| compound | symmetry | method | result | experimental value |
|---|---|---|---|---|
| ordered Zr2.5Ti0.5ZnIn2 | I4/mmm, No. 139 | BEEF-vdW | ΔH_f -0.24 eV per atom | - |
| CdS | P3221 | rVV10 | ΔH_f -0.63 eV per atom | CdS (ZnS type): formation enthalpy = -162 kJ/mol |
| CaLaIr2 | Fm-3m, No. 225 | DFT (r2SCAN) | ΔH_f -0.39 eV per atom | - |
| Sr2Pt2In | Immm, No. 71 | DFT (r2SCAN) | EPC constant λ 0.397; electron mean free path at room temperature 7.543 nm | - |